Relaxed structures from a DFT study of interstitial C near the interface of Al2O3 on 4H-SiC(0001)

They can include metastable forms and reference structures, such as a clean host or a free molecule. Learned potentials proposed many of the starting structures, and made any amorphous part.

A periodic cell (Al50C76H4O81Si75, charge -1, net moment 1 μB), relaxed in r2SCAN:
286
Lattice="11.0974 0 0 -0.4268 11.0892 0 0.2194 0.2714 24.2736" pbc="T T T"
C 8.177 0.784 0.098
C 0.074 0.034 0.194
C 10.328 3.092 0.191
C 7.303 3.742 0.213
C 4.281 4.471 0.151
C 6.472 6.671 0.182
C 0.439 8.226 0.192
C 5.581 9.633 0.227
C 5.172 1.528 0.325
C 2.246 2.359 0.339
C 3.441 7.581 0.27
C 8.652 8.897 0.268
C 1.295 5.256 0.373
C 9.455 5.983 0.419
C 2.595 10.516 0.414
Si 4.734 6.216 0.735
Si 6.485 0.27 0.796
Si 0.478 1.826 0.766
Si 8.607 2.516 0.762
Si 5.596 3.285 0.831
Si 1.708 7.041 0.831
Si 6.878 8.407 0.802
Si 9.007 10.675 0.816
Si 7.721 5.457 0.871
Si 0.877 9.903 0.919
Si 3.498 1.111 1.026
Si 2.644 4.072 0.978
Si 10.706 4.744 1.035
Si 9.912 7.704 0.978
Si 3.926 9.243 0.962
C 6.47 0.31 2.73
C 0.495 1.79 2.713
C 8.602 2.525 2.709
C 5.598 3.284 2.749
C 4.732 6.244 2.696
C 6.901 8.438 2.727
C 9.025 10.667 2.734
C 2.62 4.037 2.836
C 7.727 5.481 2.772
C 1.76 6.984 2.758
C 9.885 7.71 2.84
C 3.894 9.222 2.827
C 0.909 9.927 2.803
C 3.48 1.085 2.865
C 10.719 4.746 2.87
Si 1.756 0.568 3.412
Si 9.875 1.304 3.361
Si 6.893 2.04 3.355
Si 3.913 2.81 3.444
Si 0.911 3.506 3.424
Si 8.994 4.241 3.412
Si 6.014 5.011 3.375
Si 3.046 5.771 3.403
Si 0.068 6.484 3.446
Si 8.161 7.209 3.401
Si 5.184 7.958 3.373
Si 2.189 8.7 3.424
Si 10.295 9.445 3.419
Si 7.317 10.17 3.367
Si 4.348 10.931 3.432
C 1.758 0.566 5.308
C 9.873 1.309 5.279
C 6.883 2.042 5.275
C 3.904 2.795 5.329
C 0.912 3.511 5.316
C 9.006 4.254 5.308
C 6.02 5.01 5.285
C 3.045 5.753 5.306
C 0.063 6.479 5.33
C 8.161 7.217 5.301
C 5.179 7.955 5.286
C 2.188 8.695 5.319
C 10.296 9.445 5.31
C 7.312 10.171 5.279
C 4.33 10.92 5.319
Si 6.464 0.317 5.917
Si 3.47 1.062 5.93
Si 0.479 1.791 5.93
Si 8.583 2.531 5.917
Si 5.615 3.284 5.921
Si 2.619 4.023 5.934
Si 10.722 4.748 5.932
Si 7.729 5.494 5.922
Si 4.751 6.239 5.929
Si 1.766 6.973 5.949
Si 9.869 7.716 5.927
Si 6.882 8.45 5.921
Si 3.902 9.189 5.931
Si 0.908 9.928 5.933
Si 9.013 10.674 5.915
C 6.452 0.311 7.808
C 3.466 1.059 7.816
C 0.482 1.79 7.819
C 8.576 2.532 7.815
C 5.615 3.284 7.814
C 2.617 4.018 7.826
C 10.722 4.748 7.822
C 7.738 5.499 7.811
C 4.751 6.236 7.824
C 1.764 6.963 7.837
C 9.869 7.718 7.809
C 6.876 8.451 7.815
C 3.895 9.189 7.83
C 0.912 9.919 7.821
C 9.011 10.674 7.806
Si 8.146 0.803 8.443
Si 5.18 1.554 8.432
Si 2.193 2.291 8.449
Si 10.287 3.015 8.437
Si 4.33 4.509 8.449
Si 9.443 5.998 8.447
Si 8.582 8.945 8.444
Si 10.726 11.147 8.44
Si 7.315 3.789 8.462
Si 1.332 5.237 8.464
Si 6.463 6.723 8.463
Si 3.47 7.465 8.467
Si 0.477 8.192 8.457
Si 5.602 9.678 8.47
Si 2.614 10.426 8.458
C 8.122 0.794 10.34
C 5.176 1.564 10.306
C 10.272 3 10.32
C 9.458 6.013 10.322
C 8.576 8.95 10.325
C 10.729 11.131 10.328
C 2.197 2.295 10.361
C 7.32 3.807 10.386
C 4.328 4.501 10.35
C 1.328 5.219 10.374
C 6.467 6.717 10.352
C 3.459 7.46 10.37
C 0.484 8.178 10.354
C 5.589 9.672 10.385
C 2.611 10.435 10.364
Si 0.475 1.777 10.91
Si 8.557 2.513 10.904
Si 5.616 3.276 10.946
Si 8.999 10.667 10.918
Si 6.407 0.315 10.993
Si 3.484 1.076 10.962
Si 2.623 4.016 10.96
Si 10.689 4.738 10.951
Si 7.787 5.553 11.045
Si 4.765 6.233 10.961
Si 1.752 6.935 10.978
Si 9.86 7.735 10.971
Si 6.878 8.436 11.012
Si 3.88 9.185 10.98
Si 0.909 9.897 10.964
H 0.501 1.735 12.386
O 10.573 4.668 12.534
H 4.736 6.203 12.453
O 6.188 0.396 12.631
O 3.613 1.159 12.637
O 8.437 2.437 12.564
O 5.589 3.185 12.623
O 2.766 4.024 12.642
O 1.83 6.889 12.641
O 9.753 7.906 12.626
O 6.921 8.3 12.611
O 3.758 9.29 12.634
O 0.896 9.704 12.612
O 9.069 10.74 12.554
O 8.002 5.714 12.676
Al 4.253 10.874 13.523
Al 3.977 2.883 13.588
Al 8.111 7.431 13.584
Al 6.897 2.334 13.74
Al 9.344 4.119 13.672
Al 2.023 8.502 13.688
Al 10.161 9.441 13.708
Al 9.558 1.057 13.764
Al 2.547 5.428 13.949
O 10.316 2.632 14.152
O 10.473 11.13 14.423
O 7.952 1.027 14.611
O 7.718 3.763 14.576
O 8.712 8.892 14.642
O 2.722 10.153 14.638
O 5.062 1.876 14.654
O 2.873 7.094 14.738
O 3.911 4.374 14.755
O 0.487 8.791 14.791
O 2.023 1.69 14.874
Al 1.089 11.055 14.877
O 1.248 4.569 14.959
O 9.74 5.25 15.049
Al 0.699 2.818 15.071
O 7.593 6.823 15.25
O 5.166 10.436 15.15
Al 7.886 5.13 15.726
Al 6.682 11.181 15.797
Al 0.115 5.515 15.973
Al 3.846 9.599 16.09
Al 4.699 1.37 16.309
Al 8.142 8.388 16.261
Al 4.418 4.381 16.447
Al 2.854 7.167 16.503
O 0.98 6.906 16.613
Al 0.364 8.622 16.619
O 0.585 10.683 16.626
O 10.972 2.415 16.651
O 6.212 4.354 16.728
O 4.549 7.991 16.765
O 6.373 1.37 16.886
O 2.336 8.891 16.937
O 7.417 10.038 16.896
O 3.476 11.072 17.096
O 4.016 2.771 17.192
O 9.715 8.459 17.174
O 8.825 5.051 17.303
O 3.231 5.531 17.272
Al 0.237 0.966 17.564
O 0.3 4.732 17.619
Al 6.854 2.922 17.671
Al 9.99 3.586 17.749
O 7.26 7.472 17.74
Al 1.885 10.471 17.874
O 8.527 2.572 18.008
Al 5.546 7.791 18.236
O 1.847 1.124 18.374
Al 1.838 5.168 18.403
Al 8.571 6.437 18.376
O 0.614 9.03 18.622
O 9.697 11.272 18.562
Al 3.265 2.142 18.687
Al 7.17 10.327 18.686
O 5.58 9.544 18.827
Al 9.934 8.96 19.049
O 2.309 3.591 19.228
O 10.532 2.734 19.285
O 6.174 3.4 19.314
Al 9.16 1.461 19.425
O 5.42 6.328 19.416
O 9.802 7.154 19.409
O 7.399 0.815 19.55
O 4.637 1.118 19.453
O 1.636 6.432 19.649
O 8.24 9.322 19.625
O 2.474 10.252 19.617
O 3.634 8.118 19.671
Al 1.843 8.241 19.707
Al 4.287 10.365 19.706
O 8.133 5.413 19.76
Al 6.479 5.022 19.95
Al 0.871 3.077 20.187
Al 5.912 2.014 20.433
C 1.814 10.953 20.739
Al 4.354 6.942 20.756
Al 9.372 6.225 20.938
O 10.28 9.491 20.998
O 0.536 4.491 21.113
O 9.623 0.972 21.183
Al -0.184 11.306 21.341
O 1.17 1.886 21.396
Al 8.478 9.136 21.435
O 4.421 10.18 21.441
O 4.411 2.664 21.469
Al 1.419 6.05 21.479
O 1.662 8.393 21.521
O 3.383 5.643 21.567
O 8.158 7.342 21.631
O 7.198 2.266 21.785
O 6.406 5.043 21.776
O 10.845 6.84 21.826
O 5.595 7.764 21.752
Al 2.892 1.448 21.984
O 9.184 4.648 22.038
O 7.153 10.243 21.989
Al 2.81 9.652 22.188
Al 8.241 0.825 22.338
Al 7.628 3.883 22.526
Al 3.951 4.147 22.538
Al 6.777 6.72 22.505
Al -0.058 8.548 22.492
Al 5.58 9.437 22.557
Al 10.826 4.276 22.708
O 9.269 9.024 23.131
O -0.022 11.008 23.067
O 2.762 2.831 23.178
O 1.253 5.288 23.215
O 3.703 8.446 23.181
O 2.752 11.11 23.224
H 5.313 1.787 23.506
H 9.727 6.323 23.607

A periodic cell (Al50C76H4O81Si75), relaxed in r2SCAN:
286
Lattice="11.0974 0 0 -0.4268 11.0892 0 0.2194 0.2714 24.2736" pbc="T T T"
C 8.181 0.783 0.123
C 10.334 3.067 0.224
C 7.32 3.739 0.222
C 4.282 4.426 0.176
C 6.489 6.646 0.229
C 0.447 8.201 0.199
C 5.588 9.618 0.185
C 0.063 0.082 0.297
C 5.177 1.51 0.314
C 3.439 7.509 0.326
C 8.68 8.903 0.261
C 2.595 10.473 0.294
C 2.213 2.326 0.389
C 1.296 5.231 0.377
C 9.464 5.971 0.427
Si 6.486 0.255 0.803
Si 8.612 2.51 0.792
Si 5.61 3.263 0.843
Si 4.743 6.178 0.778
Si 6.894 8.392 0.794
Si 0.46 1.829 0.895
Si 7.736 5.442 0.908
Si 1.706 7.008 0.877
Si 3.929 9.204 0.922
Si 0.879 9.889 0.884
Si 9.004 10.671 0.856
Si 3.495 1.066 0.988
Si 2.639 4.048 1.004
Si 10.709 4.732 1.049
Si 9.921 7.691 0.982
C 6.47 0.291 2.726
C 8.602 2.514 2.726
C 4.739 6.216 2.716
C 6.907 8.431 2.716
C 3.475 1.054 2.832
C 0.492 1.796 2.786
C 5.604 3.263 2.752
C 7.735 5.465 2.793
C 1.749 6.962 2.784
C 9.884 7.7 2.839
C 3.894 9.203 2.792
C 0.917 9.918 2.778
C 9.025 10.66 2.756
C 2.619 4.02 2.851
C 10.719 4.734 2.882
Si 1.758 0.552 3.421
Si 9.869 1.295 3.396
Si 6.894 2.022 3.366
Si 3.914 2.785 3.438
Si 8.998 4.227 3.433
Si 6.02 4.989 3.393
Si 3.047 5.754 3.42
Si 8.162 7.198 3.408
Si 5.187 7.941 3.364
Si 2.188 8.686 3.417
Si 10.301 9.434 3.417
Si 7.317 10.156 3.377
Si 4.346 10.908 3.42
Si 0.911 3.506 3.462
Si 0.06 6.471 3.463
C 1.759 0.551 5.309
C 9.869 1.296 5.297
C 6.882 2.026 5.277
C 3.902 2.775 5.32
C 0.911 3.506 5.337
C 9.006 4.24 5.32
C 6.02 4.992 5.291
C 3.044 5.739 5.313
C 0.056 6.467 5.339
C 8.158 7.206 5.301
C 5.177 7.944 5.276
C 2.188 8.684 5.309
C 10.299 9.434 5.306
C 7.309 10.157 5.28
C 4.327 10.904 5.306
Si 6.46 0.301 5.917
Si 3.469 1.045 5.929
Si 0.479 1.78 5.938
Si 8.579 2.518 5.929
Si 5.612 3.266 5.922
Si 2.62 4.009 5.941
Si 10.719 4.737 5.948
Si 7.728 5.482 5.926
Si 4.751 6.226 5.928
Si 1.764 6.961 5.948
Si 9.866 7.706 5.93
Si 6.878 8.437 5.921
Si 3.899 9.176 5.926
Si 0.909 9.914 5.933
Si 9.011 10.659 5.919
C 6.445 0.297 7.804
C 3.464 1.046 7.811
C 0.48 1.778 7.821
C 8.572 2.519 7.819
C 5.611 3.271 7.81
C 2.617 4.005 7.825
C 10.717 4.736 7.83
C 7.734 5.488 7.808
C 4.749 6.226 7.819
C 1.76 6.953 7.831
C 9.864 7.709 7.807
C 6.871 8.438 7.812
C 3.889 9.177 7.823
C 0.908 9.907 7.817
C 9.006 10.66 7.803
Si 8.14 0.788 8.44
Si 5.175 1.542 8.428
Si 2.191 2.279 8.447
Si 10.283 3.003 8.443
Si 4.327 4.498 8.445
Si 9.438 5.988 8.445
Si 8.577 8.934 8.441
Si 10.721 11.136 8.434
Si 7.311 3.778 8.457
Si 1.33 5.227 8.461
Si 6.459 6.71 8.461
Si 3.465 7.451 8.459
Si 0.474 8.181 8.453
Si 5.596 9.664 8.465
Si 2.609 10.416 8.455
C 8.114 0.779 10.336
C 5.169 1.555 10.3
C 10.266 2.988 10.327
C 4.324 4.492 10.343
C 9.452 6.003 10.314
C 6.463 6.704 10.349
C 0.478 8.17 10.347
C 8.569 8.94 10.319
C 10.72 11.123 10.315
C 2.192 2.287 10.355
C 7.316 3.796 10.373
C 1.325 5.211 10.364
C 3.452 7.445 10.358
C 5.58 9.657 10.376
C 2.602 10.429 10.361
Si 0.472 1.764 10.908
Si 8.545 2.5 10.896
Si 5.614 3.269 10.928
Si 2.617 4.008 10.948
Si 10.687 4.733 10.943
Si 8.995 10.657 10.907
Si 6.397 0.3 10.982
Si 3.477 1.073 10.96
Si 7.784 5.538 11.033
Si 4.759 6.223 10.956
Si 1.744 6.926 10.967
Si 9.854 7.723 10.959
Si 6.872 8.423 11.005
Si 3.868 9.168 10.961
Si 0.894 9.893 10.951
H 0.518 1.701 12.382
H 4.727 6.195 12.447
O 10.58 4.689 12.525
O 9.087 10.738 12.548
O 6.163 0.374 12.614
O 3.604 1.172 12.641
O 8.399 2.422 12.553
O 5.594 3.194 12.606
O 2.761 4.023 12.632
O 1.812 6.886 12.632
O 9.743 7.894 12.611
O 6.917 8.281 12.603
O 3.73 9.259 12.613
O 0.85 9.716 12.6
O 8.011 5.678 12.67
Al 4.226 10.844 13.48
Al 4.006 2.916 13.556
Al 9.319 4.142 13.633
Al 8.116 7.418 13.563
Al 9.521 1.065 13.741
Al 6.883 2.344 13.746
Al 2.005 8.51 13.66
Al 10.142 9.446 13.679
Al 2.514 5.424 13.931
O 10.3 2.637 14.069
O 10.405 11.138 14.495
O 7.927 1.02 14.605
O 7.705 3.763 14.577
O 8.717 8.874 14.622
O 2.679 10.16 14.576
O 5.072 1.924 14.656
O 3.902 4.39 14.736
O 2.865 7.089 14.722
O 0.454 8.791 14.76
Al 1.053 11.043 14.9
O 1.944 1.676 14.977
O 1.224 4.549 14.952
O 9.724 5.251 15.021
Al 0.622 2.816 15.069
O 5.155 10.38 15.064
O 7.577 6.821 15.226
Al 7.889 5.136 15.711
Al 6.632 11.145 15.753
Al 0.087 5.476 15.976
Al 3.821 9.602 16.018
Al 8.135 8.364 16.221
Al 4.671 1.407 16.292
Al 4.428 4.444 16.412
Al 2.83 7.167 16.479
O 10.694 2.402 16.578
O 0.943 6.867 16.625
Al 0.351 8.588 16.563
O 6.217 4.439 16.729
O 0.506 10.666 16.669
O 2.256 8.87 16.762
O 7.366 9.978 16.834
O 6.356 1.349 16.878
O 4.506 8.034 16.861
O 3.461 11.086 16.953
O 4.152 2.842 17.239
O 3.235 5.556 17.246
O 9.713 8.459 17.168
Al 10.86 0.798 17.279
O 8.874 5.098 17.276
O 0.332 4.645 17.603
Al 6.713 2.955 17.653
O 7.294 7.421 17.709
Al 9.911 3.623 17.775
Al 1.951 10.327 17.851
O 8.367 2.719 18.072
Al 5.66 7.85 18.217
O 9.587 0.289 18.373
Al 1.842 5.203 18.38
Al 8.564 6.4 18.385
O 0.96 1.55 18.515
C 2.141 1.034 18.563
Al 7.368 10.418 18.639
O 0.596 9.043 18.672
Al 3.571 2.364 18.872
O 5.719 9.534 18.891
Al 9.946 8.818 19.018
O 2.385 3.683 19.244
O 2.895 9.758 19.221
O 10.303 2.952 19.433
O 6.021 3.454 19.365
O 9.85 7.065 19.392
O 4.758 1.133 19.511
Al 9.018 1.657 19.458
O 5.354 6.484 19.522
O 1.686 6.456 19.649
O 8.267 9.229 19.59
O 7.36 0.867 19.654
Al 4.42 10.436 19.65
O 8.08 5.447 19.784
Al 1.822 8.389 19.865
Al 0.896 2.875 19.977
Al 6.414 5.098 19.963
Al 6.026 1.987 20.47
O 3.298 8.028 20.777
Al 9.457 6.218 20.947
O 1.483 1.381 21.004
O 10.216 9.662 20.951
Al 4.452 6.863 21.088
O 9.633 1.117 21.195
O 0.723 4.175 21.192
Al 1.547 5.802 21.404
Al 8.524 9.166 21.406
O 4.514 10.266 21.428
O 1.376 9.227 21.509
Al 10.747 11.325 21.492
O 4.379 2.543 21.561
O 3.449 5.439 21.6
O -0.03 6.876 21.705
O 8.313 7.365 21.704
O 7.249 2.353 21.814
O 6.442 5.136 21.804
O 5.75 7.861 21.864
O 9.282 4.685 22.037
O 7.275 10.337 21.964
Al 2.927 1.446 22.12
Al 3.033 9.334 22.085
Al 8.29 0.916 22.386
Al 7.681 3.966 22.538
Al 0.021 8.547 22.507
Al 5.756 9.578 22.495
Al 3.936 4.041 22.617
Al 6.909 6.775 22.577
Al 10.896 4.172 22.728
O 2.786 10.983 23.046
O 0.421 0.378 23.145
O 9.374 9.152 23.117
O 2.593 2.818 23.187
O 1.242 5.27 23.22
O 3.554 8.072 23.187
H 5.359 1.767 23.493
H 9.738 6.286 23.613

A periodic cell (Al50C76H4O81Si75), relaxed in r2SCAN:
286
Lattice="11.0974 0 0 -0.4268 11.0892 0 0.2194 0.2714 24.2736" pbc="T T T"
C 8.167 0.79 0.137
C 10.325 3.075 0.238
C 7.309 3.738 0.215
C 4.273 4.427 0.175
C 6.475 6.644 0.227
C 8.695 8.905 0.234
C 5.58 9.622 0.169
C 0.059 0.087 0.284
C 5.168 1.508 0.313
C 3.419 7.508 0.28
C 0.447 8.187 0.25
C 2.58 10.471 0.277
C 2.205 2.329 0.382
C 1.293 5.232 0.412
C 9.456 5.967 0.436
Si 6.476 0.256 0.807
Si 8.602 2.516 0.797
Si 5.601 3.262 0.84
Si 4.731 6.18 0.762
Si 6.89 8.391 0.768
Si 9.001 10.676 0.842
Si 0.454 1.833 0.892
Si 7.723 5.44 0.905
Si 1.711 7.001 0.904
Si 3.919 9.201 0.893
Si 0.871 9.894 0.889
Si 3.485 1.065 0.978
Si 2.635 4.045 1.013
Si 9.909 7.685 0.999
Si 10.703 4.731 1.07
C 6.464 0.288 2.725
C 8.596 2.514 2.729
C 5.598 3.26 2.749
C 4.729 6.217 2.705
C 6.908 8.432 2.699
C 9.023 10.658 2.745
C 3.469 1.05 2.825
C 0.489 1.796 2.785
C 7.728 5.462 2.791
C 1.75 6.96 2.798
C 9.876 7.698 2.848
C 3.887 9.197 2.771
C 0.912 9.919 2.779
C 2.617 4.015 2.857
C 10.713 4.733 2.897
Si 1.754 0.551 3.421
Si 9.866 1.294 3.393
Si 6.888 2.02 3.365
Si 3.911 2.779 3.437
Si 8.991 4.226 3.438
Si 6.013 4.988 3.387
Si 3.046 5.75 3.426
Si 8.155 7.196 3.407
Si 5.184 7.941 3.35
Si 2.186 8.686 3.417
Si 10.297 9.434 3.419
Si 7.315 10.154 3.37
Si 4.34 10.902 3.411
Si 0.908 3.503 3.468
Si 0.057 6.47 3.471
C 1.759 0.548 5.309
C 9.869 1.292 5.294
C 6.881 2.022 5.274
C 3.901 2.769 5.319
C 0.911 3.501 5.341
C 9.004 4.237 5.322
C 6.018 4.989 5.286
C 3.044 5.734 5.316
C 0.056 6.465 5.344
C 8.156 7.203 5.299
C 5.177 7.942 5.265
C 2.189 8.682 5.309
C 10.299 9.431 5.306
C 7.31 10.154 5.274
C 4.325 10.899 5.298
Si 6.459 0.296 5.911
Si 3.469 1.04 5.928
Si 0.479 1.774 5.94
Si 8.579 2.513 5.927
Si 5.612 3.262 5.919
Si 2.621 4.003 5.942
Si 7.727 5.479 5.925
Si 4.752 6.224 5.925
Si 9.865 7.703 5.932
Si 6.878 8.434 5.917
Si 3.9 9.172 5.923
Si 0.909 9.911 5.936
Si 9.012 10.656 5.919
Si 10.718 4.733 5.95
Si 1.764 6.958 5.95
C 6.449 0.292 7.797
C 3.467 1.04 7.81
C 0.483 1.771 7.823
C 8.576 2.513 7.814
C 5.615 3.266 7.806
C 2.62 3.999 7.826
C 10.721 4.73 7.83
C 7.738 5.483 7.806
C 4.753 6.222 7.814
C 1.762 6.948 7.833
C 9.868 7.704 7.808
C 6.874 8.432 7.806
C 3.893 9.172 7.819
C 0.911 9.902 7.82
C 9.01 10.654 7.804
Si 8.143 0.783 8.437
Si 5.18 1.536 8.424
Si 2.195 2.272 8.449
Si 10.286 2.996 8.442
Si 4.332 4.494 8.44
Si 9.443 5.983 8.446
Si 8.58 8.928 8.44
Si 10.725 11.128 8.441
Si 7.317 3.772 8.452
Si 1.334 5.221 8.462
Si 6.463 6.705 8.456
Si 3.469 7.446 8.457
Si 0.477 8.176 8.458
Si 5.601 9.659 8.459
Si 2.614 10.411 8.455
C 8.12 0.773 10.33
C 5.178 1.549 10.296
C 10.272 2.98 10.324
C 4.332 4.486 10.335
C 9.461 5.997 10.316
C 6.47 6.696 10.343
C 8.575 8.931 10.317
C 10.727 11.113 10.326
C 2.2 2.278 10.359
C 7.327 3.789 10.364
C 1.332 5.203 10.366
C 3.458 7.439 10.355
C 0.485 8.164 10.356
C 5.589 9.651 10.366
C 2.612 10.424 10.361
Si 0.477 1.758 10.909
Si 8.553 2.491 10.898
Si 5.628 3.265 10.916
Si 2.628 4.001 10.946
Si 10.694 4.722 10.944
Si 4.766 6.216 10.95
Si 8.995 10.647 10.91
Si 6.407 0.293 10.977
Si 3.49 1.067 10.964
Si 7.791 5.528 11.026
Si 1.753 6.918 10.968
Si 9.858 7.717 10.965
Si 6.876 8.416 10.998
Si 3.88 9.162 10.955
Si 0.909 9.885 10.964
H 0.515 1.706 12.385
H 4.732 6.186 12.442
O 10.589 4.662 12.527
O 9.056 10.718 12.546
O 6.177 0.359 12.607
O 3.628 1.165 12.645
O 8.414 2.414 12.555
O 5.623 3.203 12.588
O 2.784 4.022 12.627
O 1.83 6.872 12.634
O 9.742 7.885 12.618
O 6.912 8.268 12.595
O 3.76 9.251 12.604
O 0.893 9.705 12.615
O 8.015 5.666 12.661
Al 4.053 2.946 13.547
Al 4.239 10.825 13.463
Al 9.33 4.137 13.647
Al 8.102 7.393 13.556
Al 9.541 1.044 13.746
Al 2.012 8.489 13.682
Al 10.121 9.416 13.712
Al 6.903 2.339 13.756
Al 2.555 5.455 13.914
O 10.3 2.627 14.106
O 10.431 11.105 14.431
O 7.95 1 14.613
O 5.136 1.976 14.642
O 7.731 3.753 14.586
O 8.683 8.855 14.636
O 2.706 10.129 14.584
O 3.934 4.419 14.72
O 2.9 7.113 14.714
O 0.454 8.769 14.785
Al 1.067 11.003 14.813
O 1.942 1.653 14.934
O 1.258 4.598 14.92
Al 0.686 2.87 14.988
O 9.744 5.262 15.02
O 5.132 10.461 15.08
O 7.538 6.777 15.195
Al 7.9 5.12 15.729
Al 6.663 11.123 15.764
Al 0.116 5.519 15.961
Al 3.839 9.603 16.042
Al 4.752 1.385 16.25
Al 8.063 8.285 16.207
Al 4.446 4.426 16.405
Al 2.863 7.176 16.477
O 10.971 2.567 16.607
O 1.017 6.889 16.595
Al 0.354 8.574 16.626
O 0.628 10.665 16.58
O 6.232 4.4 16.733
O 4.542 8.009 16.808
O 7.197 9.857 16.841
O 6.415 1.365 16.884
O 2.322 8.885 16.86
O 3.516 11.101 17.005
O 4.097 2.803 17.143
O 9.645 8.151 17.151
Al 0.475 1.103 17.322
O 8.884 5.089 17.284
O 3.263 5.551 17.261
O 0.331 4.787 17.633
Al 6.793 2.957 17.678
O 7.241 7.354 17.693
Al 10.007 3.67 17.782
Al 1.964 10.464 17.811
O 8.467 2.736 18.106
O 9.085 10.525 18.138
Al 5.627 7.804 18.208
O 1.949 1.163 18.288
Al 8.67 6.492 18.327
C 10.048 0.556 18.437
Al 1.862 5.227 18.397
Al 3.322 2.203 18.611
O 0.512 9.025 18.579
Al 7.204 10.264 18.711
O 5.544 9.497 18.904
Al 9.842 8.881 19
O 2.353 3.61 19.196
O 2.651 10.017 19.349
O 10.503 2.945 19.382
O 6.113 3.468 19.357
O 4.585 1.197 19.474
O 5.327 6.479 19.524
O 9.876 7.134 19.47
O 7.34 0.832 19.613
Al 9.023 1.771 19.569
O 1.688 6.468 19.689
O 8.065 9.041 19.681
Al 4.291 10.475 19.659
O 8.113 5.518 19.753
Al 1.735 8.436 19.822
Al 6.452 5.134 19.933
Al 0.97 2.925 20.12
Al 5.911 2.031 20.45
O 3.33 8.152 20.629
O 10.107 9.85 20.773
O 1.477 1.409 20.992
Al 9.414 6.234 20.953
Al 4.407 6.922 21.055
O 9.61 1.295 21.299
O 0.745 4.215 21.258
Al 1.532 5.839 21.45
Al 8.526 9.16 21.419
O 4.497 10.333 21.43
Al 11.117 0.307 21.487
O 1.293 9.119 21.523
O 4.394 2.559 21.598
O 3.427 5.491 21.611
O 7.193 2.356 21.793
O 6.443 5.147 21.783
O 11.031 6.832 21.774
O 8.314 7.361 21.793
O 5.716 7.886 21.866
O 9.263 4.664 22.023
Al 2.986 9.35 22.039
O 7.293 10.359 21.988
Al 2.933 1.458 22.112
Al 8.241 0.954 22.412
Al 7.653 3.965 22.524
Al 5.752 9.613 22.468
Al 3.929 4.069 22.614
Al 6.868 6.78 22.574
Al 0.051 8.444 22.622
Al 10.867 4.214 22.761
O 2.739 10.975 23.024
O 0.431 0.397 23.133
O 3.47 8.047 23.128
O 9.446 9.17 23.081
O 2.585 2.828 23.181
O 1.246 5.284 23.261
H 5.355 1.769 23.492
H 9.721 6.282 23.622
